| Formula | Space group | Theory | Average volume per atom [Å3/atom] |
|---|---|---|---|
| Y8CoSn2 | C2/m | r2SCAN meta-GGA | 29 |